DFT results

Compound; System; Method; Ionization energy [eV]
titanium disulfide; sheet; HSE12; 6.22